Computed values

[TASK] In-on-Al substitutional defect near the amorphous Al2O3/amorphous InGa3Zn2O8 heterointerface, at a depth of 4.8 Å in amorphous Al2O3 from interface 2, 5-fold coordinated by O (remark: one site in one model; shallow levels aren't counted): only stable charge state within the gap of amorphous InGa3Zn2O8 = 0.00 e